transition-state theory on optB88-vdW//r2SCAN+rVV10 run on bare Cu(111), H2O adsorbed on a full inhibitor layer of hexafluoroacetylacetone (enol) (bound by Hhfac → C5HO2F6* + ½ H2; 2.7 per nm²), 1.48 nm² cell (remark: r2SCAN+rVV10 missed its lab check on layers' densities and losses; includes a rearrangement of the surface) finished: Arrhenius activation energy of molecular desorption (250 °C) = 0.43 eV, log10 of the rate constant of molecular desorption in s⁻¹ (150 °C) = 12.0, log10 of the rate constant of molecular desorption in s⁻¹ (250 °C) = 13.0
transition-state theory on rev-vdW-DF2//r2SCAN+rVV10 run on dehydrated amorphous SiO₂ with 1.4 free OH groups per nm² and strained, exposed Si atoms, HfCl4 adsorbed on a full inhibitor layer of aniline (bound by aniline → C6H6N* + H*; 1.4 per nm²), less one molecule per cell,, lateral cell area: 1.45 nm² (remark: not checked against measurements; one patch of a glass that a learned potential made; the slab has a lower form; with estimated vibrations) finished: Arrhenius activation energy of molecular desorption (250 °C) = 1.15 eV, log10 of the rate constant of molecular desorption in s⁻¹ (150 °C) = 3.8, log10 of the rate constant of molecular desorption in s⁻¹ (250 °C) = 6.5, log10 of the rate constant of molecular desorption in s⁻¹ (350 °C) = 8.2
transition-state theory on optB88-vdW//r2SCAN+rVV10 run on clean Ru(0001), HfCl4 adsorbed on a full inhibitor layer of pyridine (bound by pyridine → pyridine*; 2.5 per nm²), less one molecule per cell,, lateral cell area: 1.57 nm² (remark: not checked against measurements; with estimated vibrations) finished: Arrhenius activation energy of molecular desorption (250 °C) = 2.63 eV, log10 of the rate constant of molecular desorption in s⁻¹ (150 °C) = -13.8, log10 of the rate constant of molecular desorption in s⁻¹ (250 °C) = -7.8, log10 of the rate constant of molecular desorption in s⁻¹ (350 °C) = -3.7
transition-state theory on rev-vdW-DF2//r2SCAN+rVV10 run on amorphous Si₃N₄ film surface with NH₂ and NH site densities of 4.3 and 4.3 nm⁻², respectively, bis(ethylcyclopentadienyl)ruthenium adsorbed on a full inhibitor layer of methanesulfonic acid (bound by MeSO3H + NH2* → CH3SO3* + NH3; 3.4 per nm²), less one molecule per cell,, lateral cell area: 1.16 nm² (remark: not checked against measurements; one patch of a glass that a learned potential made; the slab has a lower form; with estimated vibrations) finished: Arrhenius activation energy of molecular desorption (250 °C) = 0.67 eV, log10 of the rate constant of molecular desorption in s⁻¹ (150 °C) = 10.2, log10 of the rate constant of molecular desorption in s⁻¹ (250 °C) = 11.8, log10 of the rate constant of molecular desorption in s⁻¹ (350 °C) = 12.8
transition-state theory on HSE06-D3(BJ)//r2SCAN+rVV10 run on OH-terminated amorphous HfO₂ (6.7 OH nm⁻²), MoCl5 adsorbed on a full inhibitor layer of (dimethylamino)trimethylsilane (bound by SiMe3(NMe2) + H* → SiC3H9* + C2H7N; 2.5 per nm²), less one molecule per cell,, lateral cell area: 1.19 nm² (remark: not checked against measurements; one patch of a glass that a learned potential made; with estimated vibrations) finished: Arrhenius activation energy of molecular desorption (400 °C) = 2.55 eV, log10 of the rate constant of molecular desorption in s⁻¹ (250 °C) = -5.5, log10 of the rate constant of molecular desorption in s⁻¹ (400 °C) = 0.0, log10 of the rate constant of molecular desorption in s⁻¹ (550 °C) = 3.4
transition-state theory on rev-vdW-DF2//r2SCAN+rVV10 run on clean Mo(110), bis(acetylacetonato)dioxomolybdenum adsorbed, lateral cell area: 1.54 nm² (remark: this method missed its lab check on desorption; the adsorbed molecule has a nearly broken bond) finished: Arrhenius activation energy of molecular desorption (250 °C) = 5.75 eV, log10 of the rate constant of molecular desorption in s⁻¹ (150 °C) = -46.1, log10 of the rate constant of molecular desorption in s⁻¹ (250 °C) = -32.9, log10 of the rate constant of molecular desorption in s⁻¹ (350 °C) = -24.1, log10 of the rate constant of molecular desorption in s⁻¹ (450 °C) = -17.7
transition-state theory on rev-vdW-DF2//r2SCAN+rVV10 run on clean W(110), HfCl4 adsorbed on a full inhibitor layer of 1,3-diisopropylimidazol-2-ylidene (bound by IiPr → C9H15N2* + ½ H2; 1.3 per nm²), less one molecule per cell,, lateral cell area: 1.48 nm² (remark: not checked against measurements; with estimated vibrations) finished: Arrhenius activation energy of molecular desorption (250 °C) = 2.83 eV, log10 of the rate constant of molecular desorption in s⁻¹ (150 °C) = -15.4, log10 of the rate constant of molecular desorption in s⁻¹ (250 °C) = -9.0, log10 of the rate constant of molecular desorption in s⁻¹ (350 °C) = -4.6
transition-state theory on optB88-vdW//r2SCAN+rVV10 run on OH-terminated amorphous Al₂O₃ (7.2 OH nm⁻²), HfCl4 adsorbed on a full inhibitor layer of ethanol (bound by EtOH + OH* → C2H5O* + H2O; 5.4 per nm²), lateral cell area: 1.11 nm² (remark: not checked against measurements; one patch of a glass that a learned potential made; the slab has a lower form; with estimated vibrations) finished: Arrhenius activation energy of molecular desorption (250 °C) = 0.89 eV, log10 of the rate constant of molecular desorption in s⁻¹ (150 °C) = 6.4, log10 of the rate constant of molecular desorption in s⁻¹ (250 °C) = 8.5, log10 of the rate constant of molecular desorption in s⁻¹ (350 °C) = 9.8